NaCa<sub>4</sub>B<sub>3</sub>N<sub>6</sub> (#229), face: (2 1 1) / r2SCAN+rVV10 / (211) surface energy (lowest-energy termination): 1.04 J m-2